Calculated properties

| crystal | space group | case | method | formation energy [eV/atom] |
|---|---|---|---|---|
| orthorhombic Al1 N5 Ti3 | Cmcm, No. 63 | - | r²SCAN | -1.55 |
| BaIn2BiSb | P2/m | - | r2SCAN+rVV10 | -0.59 |
| monoclinic Br2 Cs1 Mn2 Sb1 | Cm, No. 8 | - | r²SCAN | -1.02 |
| monoclinic O4 Sn2 W1 | P2_1/c, No. 14 | - | r2SCAN+rVV10 | -1.72 |
| orthorhombic Co1 Mn2 S3 | Pmmn, No. 59 | - | r2SCAN+rVV10 | -0.74 |
| trigonal Bi1 Nd1 O6 Pt1 | P-31c, No. 163 | spin-restricted | r2SCAN+rVV10 | -1.70 |
| cubic Mn4 Si3 | I-43d, No. 220 | - | r²SCAN | -0.16 |
| rhombohedral Ag2 Se5 Ta2 | R-3m, No. 166 | - | r2SCAN+rVV10 | -0.57 |
| triclinic Bi1 Nb1 Sb1 Se6 | P1, No. 1 | - | r2SCAN+rVV10 | -0.51 |
| trigonal Al6 N3 O1 | P3m1, No. 156 | - | r²SCAN | -1.47 |
| ZrO(NO3)2 | Pbcn | - | r2SCAN+rVV10 | -1.25 |
| rhombohedral Ni1 Rh2 Sb3 | R-3c, No. 167 | - | r2SCAN+rVV10 | -0.43 |
| rhombohedral Ni4 Sr3 Ta3 | R-3m, No. 166 | - | r²SCAN | 0.10 |
| monoclinic Bi2 O4 V1 | P2_1/c, No. 14 | - | r2SCAN+U+rVV10 | -1.52 |
| VPd5S | P4/mmm | - | r²SCAN | -0.26 |
| monoclinic Br7 Ge1 Pt1 Sm1 | C2/m, No. 12 | - | r2SCAN+rVV10 | -1.16 |
| hexagonal Dy1 F6 K3 | P-62m, No. 189 | - | r²SCAN | -3.46 |
| triclinic Bi8 Na19 O40 Sm13 | P1, No. 1 | - | r2SCAN+rVV10 | -2.42 |
| monoclinic Mo1 Nb2 Te4 | Cm, No. 8 | - | r2SCAN+rVV10 | -0.43 |
| ScZrN | I-4m2 | - | r²SCAN | -1.38 |
| tetragonal tungsten bronze Sr3Nb5O15 | - | - | r²SCAN | -3.10 |
| monoclinic Ag4 Co1 S3 | Cc, No. 9 | - | r2SCAN+rVV10 | -0.15 |
| CrB-type niobium monoboride | - | spin-restricted | r²SCAN | -0.85 |
| Mn14CoGe | Pm-3m | - | r²SCAN | -0.03 |